Task: estimate the r2SCAN ΔSCF on r2SCAN+rVV10 geometries result for a C atom (bonded to O and Mo; one of 3 alike) of intact adsorbed Mo(CO)6 on clean Mo(110) (coverage 0.89 per nm²) (remark: its lab check passed, but had no case like this; partly dissociated, with a bond stretched by over 18%).
Answer: C 1s core-level binding energy (CLBE, Fermi-level reference, aligned to one measured peak) 286.03 eV

Task: estimate the rev-vdW-DF2 result for the decomposition of surface-bound CH2CO to surface-bound CH2C and oxygen adatom on Ir(211) (remark: this method missed its lab check).
Answer: forward barrier Ea,fwd, referenced to the adsorbed reactant 0.53 eV and apparent activation barrier, referenced to the gas-phase reactant -1.68 eV

Task: estimate the r2SCAN ΔSCF on r2SCAN+rVV10 geometries result for an O atom (bonded to C, and to Si of the surface) of intact adsorbed butanal on dried amorphous SiO2 surface with strained, exposed Si and a free OH density of 1.4 nm⁻² (coverage 0.69 per nm²) (remark: its lab check passed, but had no case like this; one small patch, and a learned potential made the glass; the surface is metastable, as it has a lower form; at best metastable, as a reacted form is lower; less sure, as electrons probably drifted into a level that the hole pulls down).
Answer: EB(O 1s) (adsorbate-free surface E_vac = 0, calibrated to one experimental line) 540.57 eV, binding energy offset of the oxygen 1s photoemission peak from the substrate's own peak 2.40 eV and ΔBE_final(O 1s) vs. substrate peak -0.25 eV

Task: estimate the DFT-LDA result for Al-substituted rutile TiO2 (16-f.u. supercell, 2 Al_Ti, 1 oxygen vacancy) (lowest arrangement found, (101) film clamped to the lattice of SnO2, space group P1, the ideal rutile cell's axes) (remark: not checked against measurements; the rutile cell can't hold a distortion that may lower it; for one orientation of the dopants).
Answer: unit-cell edge length a 4.702 angstrom, unit-cell dimension b 4.725 angstrom, lattice constant c 2.888 angstrom, cell volume per formula unit 31.98 Å3 and maximum deviation of the cell angles from 90° 4.4 deg

Task: estimate the r2SCAN+rVV10 result for the band of the In-F stretch of F bonded to In (one mode per cell) on fluorinated bixbyite In2O3(111), with 10.1 F per nm² (1.8 nm² cell) (remark: one of several forms of this termination).
Answer: d_avg of the bonds involved in the stretching mode 1.968 angstrom

Q: What does rev-vdW-DF2 give for the (10-10) surface of VSi2 (P6222) (outer planes as cut: V/Si2/Si/V2 at depths of 0.0/0.6/1.3/2.0 Å) (remark: not checked against measurements)?
A: The E_surf (at mid-range chemical potentials) is 2.73 J m⁻², the E_surf (Si-poor limit) is 2.64 J m⁻² and the E_surf (Si-rich limit) is 2.81 J m⁻².

Q: What does RPBE give for CaNi2P2 (I4/mmm) (remark: not checked against measurements)?
A: The ρ₀λ product along a (constant mean free path approximation) is 14.2 ×10⁻¹⁶ Ω m², the (ρ₀λ)_c, constant mean free path is 10.3 ×10⁻¹⁶ Ω m² and the ρλ averaged over directions at constant λ is 12.6 ×10⁻¹⁶ Ω m².

Q: What does r2SCAN-D4//PBE0-D3(BJ) give for the gas-phase reaction Si(nPr)(OMe)3 + H2O → Si(nPr)(OH)(OMe)2 + MeOH (remark: not checked against measurements; the barrier from the reactants' complex may be much higher)?
A: The single-step enthalpy of the transition state relative to separated reactants at 298 K is 82.9 kJ mol⁻¹.